PW91 predicts that AgRu$_3$ [P4/mmm] (remark: doubtful) has a mean Fermi speed of 3.723 10⁵ m/s.
In experiments on Bi2Te3 (R-3m), the electron affinity is 5.2 eV. PBEsol+D3(BJ) predicts that a sheet of Bi2Te3 [R-3m] (2 layers) has an electron affinity of 4.50 eV.
DFT-PBE gives a two-dimensional structure of ordered Hf$_{0.8}$Zr$_{0.2}$S$_2$ an ionization potential of 6.23 eV.
r2SCAN+D3(BJ) predicts that a two-dimensional structure of PtHfSe$_3$Te [Pm] (number of layers: 2) (remark: doubtful) has an electron affinity of 4.97 eV.
DFT-PBEsol predicts that a neutral Sb vacancy (site 1 of 3) in In3GaPSb3 [Pmm2] (32-atom cell) (remark: doubtful: the moment doesn't fit the electron count, so bands are partly filled on this k-mesh) has a net spin magnetization integrated over the cell of 0.549 μB and a largest local spin magnetic moment μ$_{spin}$ of 0.048 μB.
r2SCAN+rVV10 predicts that AlMnO$_3$ [P-1] has a calculated largest energy gap near the Fermi level of 1.603 eV and a calculated E$_{gap}$ (HOMO-LUMO) of 1.603 eV.
revPBE+D3(BJ) gives the (0001) surface of Cu3Ga [P63/mmc] (8.5 Å film) (remark: doubtful: it includes the strain energy of another functional's geometry) a surface energy σ of 2.29 J/m2.
As measured, ZrO2 (tetragonal, P42/nmc) has a smallest direct gap of 5.87 eV (film, nanostructure, 5 nm layers in Al2O3 nanolaminate, Al2O3 absorption subtracted, optical transmission and reflection). HSE06@PBE predicts that the (100) surface of ZrO2 [P42/nmc] (3.6 Å film) has a calculated minimum direct energy gap of 5.511 eV.